LDA predicts that La-doped wurtzite Al0.83Sc0.17N with La on 2.08% of cation sites (stress-free, one quasi-random Al39Sc8LaN48 cell, single domain) (remark: not checked against measurements) has a piezoelectric constant e33 of 2.16 C m⁻², a piezoelectric constant e31 of -0.72 C m⁻², a piezoelectric constant e15 of -0.39 C m⁻² and an e31,f of -1.78 C m⁻².

r²SCAN gives B-doped wurtzite Al0.67Sc0.33N with B on 16.7% of cation sites ((0001) film at -1% biaxial strain, one quasi-random Al24Sc16B8N48 cell, single domain) (remark: not checked against measurements) a piezoelectric constant e33 of 2.00 C m⁻², a piezoelectric constant e31 of -0.66 C m⁻², a piezoelectric constant e15 of -0.25 C m⁻² and an e31,f of -1.74 C m⁻².

LDA predicts that polar orthorhombic (Pca21) ZrO2 with Y on 12.5% of the cation sites and Mo on 6.25% of the cation sites (stress-free, one quasi-random Zr26Y4Mo2O64 cell, single domain, axis 1 the long one and 3 along the polarization as counted from fluorite) (remark: not checked against measurements) has a piezoelectric constant e33 of -2.01 C m⁻², a piezoelectric constant e31 of -1.58 C m⁻², a piezoelectric constant e32 of -1.86 C m⁻², a piezoelectric constant e15 of -0.22 C m⁻² and a piezoelectric constant e24 of 0.81 C m⁻².

r2SCAN+rVV10 gives ZrO2 (polar orthorhombic, No. 29) doped with La and Mo on 6.25% and 3.12% of the cation sites respectively (stress-free, one quasi-random Zr29La2MoO64 cell, single domain, axis 1 the long one and 3 along the polarization as counted from fluorite) (remark: not checked against measurements) a piezoelectric constant e33 of -2.25 C m⁻², a piezoelectric constant e31 of -2.77 C m⁻², a piezoelectric constant e32 of -2.30 C m⁻², a piezoelectric constant e15 of -0.33 C m⁻² and a piezoelectric constant e24 of 0.70 C m⁻².

HSE06 gives Pca2₁ ZrO2 with 3.12% C on the cation sites (stress-free, one quasi-random Zr31CO64 cell, single domain, axis 1 the long one and 3 along the polarization as counted from fluorite) (remark: not checked against measurements) a piezoelectric constant e33 of -1.06 C m⁻², a piezoelectric constant e31 of -1.81 C m⁻², a piezoelectric constant e32 of -1.58 C m⁻², a piezoelectric constant e15 of -0.31 C m⁻² and a piezoelectric constant e24 of 0.52 C m⁻².

r2SCAN+rVV10 predicts that polar orthorhombic (Pca21) ZrO2 with Gd on 6.25% of the cation sites and compensating vacancies on 1.56% of the O sites ((001) film at -3% biaxial strain, one quasi-random Zr30Gd2O63 cell, single domain, axis 1 the long one and 3 along the polarization as counted from fluorite) (remark: not checked against measurements; functionals disagree widely) has a piezoelectric constant e33 of 0.27 C m⁻².

PBEsol gives Pca2₁ ZrO2 with 18.8% Sn on the cation sites (stress-free, one quasi-random Zr26Sn6O64 cell, single domain, axis 1 the long one and 3 along the polarization as counted from fluorite) (remark: not checked against measurements) a piezoelectric constant e33 of -2.65 C m⁻², a piezoelectric constant e31 of -3.69 C m⁻², a piezoelectric constant e32 of -2.44 C m⁻², a piezoelectric constant e15 of -0.54 C m⁻² and a piezoelectric constant e24 of 0.41 C m⁻².

r2SCAN+rVV10 predicts that Pca2₁ HfO2 with 6.25% Ce on the cation sites ((001) film at -2% biaxial strain, one quasi-random Hf30Ce2O64 cell, single domain, axis 1 the long one and 3 along the polarization as counted from fluorite) (remark: not checked against measurements) has a piezoelectric constant e33 of -0.91 C m⁻², a piezoelectric constant e31 of -0.88 C m⁻², a piezoelectric constant e32 of -1.47 C m⁻², a piezoelectric constant e15 of 0.00 C m⁻² and a piezoelectric constant e24 of 0.78 C m⁻².

PBEsol predicts that Ca and Sn co-doped wurtzite GaN (8.33% and 8.33% of cation sites, respectively) (stress-free, one quasi-random Ga40Ca4Sn4N48 cell, single domain) (remark: not checked against measurements) has a piezoelectric constant e33 of 0.99 C m⁻², a piezoelectric constant e31 of -0.46 C m⁻², a piezoelectric constant e15 of -0.34 C m⁻² and an e31,f of -0.78 C m⁻².

LDA gives Mg and Ge co-doped wurtzite GaN (4.17% and 4.17% of cation sites, respectively) (stress-free, one quasi-random Ga44Mg2Ge2N48 cell, single domain) (remark: not checked against measurements) a piezoelectric constant e33 of 0.84 C m⁻², a piezoelectric constant e31 of -0.47 C m⁻², a piezoelectric constant e15 of -0.33 C m⁻² and an e31,f of -0.68 C m⁻².

PBEsol predicts that Ba-substituted polar orthorhombic Hf0.5Zr0.5O2 with Ba on 6.25% of cation sites and 3.12% of the O sites vacant to compensate it (stress-free, one quasi-random Hf15Zr15Ba2O62 cell, single domain, axis 1 the long one and 3 along the polarization as counted from fluorite) (remark: not checked against measurements) has a piezoelectric constant e33 of -1.52 C m⁻², a piezoelectric constant e31 of -1.49 C m⁻², a piezoelectric constant e32 of -1.95 C m⁻², a piezoelectric constant e15 of -0.32 C m⁻² and a piezoelectric constant e24 of 0.53 C m⁻².

r²SCAN gives Mg and Hf co-doped wurtzite AlN (12.5% and 12.5% of cation sites, respectively) (stress-free, one quasi-random Al36Mg6Hf6N48 cell, single domain) (remark: not checked against measurements) a piezoelectric constant e33 of 2.34 C m⁻², a piezoelectric constant e31 of -0.72 C m⁻², a piezoelectric constant e15 of -0.25 C m⁻² and an e31,f of -1.84 C m⁻².

r2SCAN+rVV10 predicts that Mg-substituted polar orthorhombic ZrO2 with Mg on 3.12% of cation sites and 1.56% of the O sites vacant to compensate it ((001) film at +3% biaxial strain, one quasi-random Zr31MgO63 cell, single domain, axis 1 the long one and 3 along the polarization as counted from fluorite) (remark: not checked against measurements) has a piezoelectric constant e33 of -2.33 C m⁻², a piezoelectric constant e31 of -3.61 C m⁻², a piezoelectric constant e32 of -2.37 C m⁻², a piezoelectric constant e15 of -0.67 C m⁻² and a piezoelectric constant e24 of 0.44 C m⁻².

r²SCAN gives Fe-substituted polar orthorhombic HfO2 with Fe on 12.5% of cation sites and 3.12% of the O sites vacant to compensate it (stress-free, one quasi-random Hf28Fe4O62 cell, single domain, axis 1 the long one and 3 along the polarization as counted from fluorite) (remark: not checked against measurements) a piezoelectric constant e33 of -1.24 C m⁻², a piezoelectric constant e31 of -1.76 C m⁻², a piezoelectric constant e32 of -1.35 C m⁻², a piezoelectric constant e15 of -0.20 C m⁻² and a piezoelectric constant e24 of 0.44 C m⁻².

LDA predicts that wurtzite Ga0.75Sc0.25N with Lu on 8.33% of the cation sites (stress-free, one quasi-random Ga32Sc12Lu4N48 cell, single domain) (remark: not checked against measurements) has a piezoelectric constant e33 of 2.00 C m⁻², a piezoelectric constant e31 of -0.59 C m⁻², a piezoelectric constant e15 of -0.28 C m⁻² and an e31,f of -1.72 C m⁻².

PBEsol gives Ga-doped wurtzite Al0.67Sc0.33N with Ga on 33.3% of cation sites (stress-free, one quasi-random Sc16Al16Ga16N48 cell, single domain) (remark: not checked against measurements) a piezoelectric constant e33 of 2.12 C m⁻², a piezoelectric constant e31 of -0.65 C m⁻², a piezoelectric constant e15 of -0.27 C m⁻² and an e31,f of -1.93 C m⁻².

r²SCAN predicts that Ca and Hf co-doped wurtzite AlN (8.33% and 8.33% of cation sites, respectively) ((0001) film at +3% biaxial strain, one quasi-random Al40Ca4Hf4N48 cell, single domain) (remark: not checked against measurements) has a piezoelectric constant e33 of 2.44 C m⁻², a piezoelectric constant e31 of -0.46 C m⁻², a piezoelectric constant e15 of -0.12 C m⁻² and an e31,f of -1.67 C m⁻².

LDA gives Mg and Sn co-doped wurtzite AlN (25% and 25% of cation sites, respectively) (stress-free, one quasi-random Al24Mg12Sn12N48 cell, single domain) (remark: not checked against measurements) a piezoelectric constant e33 of 1.68 C m⁻², a piezoelectric constant e31 of -0.67 C m⁻², a piezoelectric constant e15 of -0.43 C m⁻² and an e31,f of -1.28 C m⁻².

r²SCAN gives ZrO2 (polar orthorhombic, No. 29) doped with Sr and Mo on 6.25% and 6.25% of the cation sites respectively (stress-free, one quasi-random Zr28Sr2Mo2O64 cell, single domain, axis 1 the long one and 3 along the polarization as counted from fluorite) (remark: not checked against measurements; the polar phase is strongly distorted; functionals disagree widely) a piezoelectric constant e33 of -6.66 C m⁻².

PBEsol predicts that Pca2₁ HfO2 with 12.5% Sn on the cation sites (stress-free, one quasi-random Hf28Sn4O64 cell, single domain, axis 1 the long one and 3 along the polarization as counted from fluorite) (remark: not checked against measurements) has a piezoelectric constant e33 of -1.81 C m⁻², a piezoelectric constant e31 of -2.49 C m⁻², a piezoelectric constant e32 of -1.64 C m⁻², a piezoelectric constant e15 of -0.36 C m⁻² and a piezoelectric constant e24 of 0.49 C m⁻².

r²SCAN gives In-doped wurtzite Al0.75Sc0.25N with In on 12.5% of cation sites (stress-free, one quasi-random Al30Sc12In6N48 cell, single domain) (remark: not checked against measurements) a piezoelectric constant e33 of 1.95 C m⁻², a piezoelectric constant e31 of -0.65 C m⁻², a piezoelectric constant e15 of -0.29 C m⁻² and an e31,f of -1.62 C m⁻².

r²SCAN gives Mg-doped wurtzite ZnO with Mg on 66.7% of cation sites ((0001) film at +2% biaxial strain, one quasi-random Mg32Zn16O48 cell, single domain) (remark: not checked against measurements) a piezoelectric constant e33 of 2.19 C m⁻², a piezoelectric constant e31 of -0.63 C m⁻², a piezoelectric constant e15 of -0.32 C m⁻² and an e31,f of -2.77 C m⁻².

PBEsol gives Ca and Ge co-doped wurtzite GaN (16.7% and 16.7% of cation sites, respectively) (stress-free, one quasi-random Ga32Ca8Ge8N48 cell, single domain) (remark: not checked against measurements) a piezoelectric constant e33 of 0.84 C m⁻², a piezoelectric constant e31 of -0.44 C m⁻², a piezoelectric constant e15 of -0.31 C m⁻² and an e31,f of -0.74 C m⁻².

r²SCAN predicts that Pb-substituted polar orthorhombic Hf0.5Zr0.5O2 with Pb on 6.25% of cation sites and 3.12% of the O sites vacant to compensate it (stress-free, one quasi-random Hf15Zr15Pb2O62 cell, single domain, axis 1 the long one and 3 along the polarization as counted from fluorite) (remark: not checked against measurements) has a piezoelectric constant e33 of -1.19 C m⁻², a piezoelectric constant e31 of -1.83 C m⁻², a piezoelectric constant e32 of -1.75 C m⁻², a piezoelectric constant e15 of -0.29 C m⁻² and a piezoelectric constant e24 of 0.61 C m⁻².

LDA predicts that La-doped wurtzite GaN with La on 8.33% of cation sites ((0001) film at +2% biaxial strain, one quasi-random Ga44La4N48 cell, single domain) (remark: not checked against measurements) has a piezoelectric constant e33 of 1.24 C m⁻², a piezoelectric constant e31 of -0.34 C m⁻², a piezoelectric constant e15 of -0.27 C m⁻² and an e31,f of -0.72 C m⁻².

LDA gives Li and Al co-doped wurtzite ZnO (4.17% and 4.17% of cation sites, respectively) (stress-free, one quasi-random Zn44Li2Al2O48 cell, single domain) (remark: not checked against measurements) a piezoelectric constant e33 of 1.30 C m⁻², a piezoelectric constant e31 of -0.68 C m⁻², a piezoelectric constant e15 of -0.52 C m⁻² and an e31,f of -1.34 C m⁻².

PBEsol predicts that Mn-substituted polar orthorhombic Hf0.5Zr0.5O2 with Mn on 3.12% of cation sites and 1.56% of the O sites vacant to compensate it (stress-free, one quasi-random Zr16Hf15MnO63 cell, single domain, axis 1 the long one and 3 along the polarization as counted from fluorite) (remark: not checked against measurements) has a piezoelectric constant e33 of -1.30 C m⁻², a piezoelectric constant e31 of -1.41 C m⁻², a piezoelectric constant e32 of -1.54 C m⁻², a piezoelectric constant e15 of -0.21 C m⁻² and a piezoelectric constant e24 of 0.70 C m⁻².

LDA predicts that Ca-substituted polar orthorhombic Hf0.5Zr0.5O2 with Ca on 3.12% of cation sites and 1.56% of the O sites vacant to compensate it ((001) film at +3% biaxial strain, one quasi-random Zr16Hf15CaO63 cell, single domain, axis 1 the long one and 3 along the polarization as counted from fluorite) (remark: not checked against measurements) has a piezoelectric constant e33 of -2.32 C m⁻², a piezoelectric constant e31 of -2.79 C m⁻², a piezoelectric constant e32 of -1.99 C m⁻², a piezoelectric constant e15 of -0.57 C m⁻² and a piezoelectric constant e24 of 0.44 C m⁻².

LDA predicts that charge-compensated W-doped polar orthorhombic HfO2 (Pca2_1) with W on 6.25% and vacancies on 3.12% of the cation sites (stress-free, one quasi-random Hf29W2O64 cell, single domain, axis 1 the long one and 3 along the polarization as counted from fluorite) (remark: not checked against measurements) has a piezoelectric constant e33 of -1.41 C m⁻², a piezoelectric constant e31 of -1.46 C m⁻², a piezoelectric constant e32 of -1.26 C m⁻², a piezoelectric constant e15 of -0.17 C m⁻² and a piezoelectric constant e24 of 0.61 C m⁻².

LDA gives polar Pca2₁ orthorhombic HfO2 ((001) film at -3% biaxial strain, single domain, axis 1 the long one and 3 along the polarization as counted from fluorite) (remark: not checked against measurements) a piezoelectric constant e33 of -0.62 C m⁻², a piezoelectric constant e31 of -0.60 C m⁻², a piezoelectric constant e32 of -1.54 C m⁻², a piezoelectric constant e15 of 0.07 C m⁻² and a piezoelectric constant e24 of 0.91 C m⁻².

PBEsol gives Lu-doped wurtzite Al0.67Sc0.33N with Lu on 2.08% of cation sites (stress-free, one quasi-random Al31Sc16LuN48 cell, single domain) (remark: not checked against measurements) a piezoelectric constant e33 of 2.73 C m⁻², a piezoelectric constant e31 of -0.76 C m⁻², a piezoelectric constant e15 of -0.24 C m⁻² and an e31,f of -2.79 C m⁻².

r²SCAN gives Lu-doped wurtzite AlN with Lu on 8.33% of cation sites ((0001) film at -1% biaxial strain, one quasi-random Al44Lu4N48 cell, single domain) (remark: not checked against measurements) a piezoelectric constant e33 of 1.44 C m⁻², a piezoelectric constant e31 of -0.67 C m⁻², a piezoelectric constant e15 of -0.37 C m⁻² and an e31,f of -1.15 C m⁻².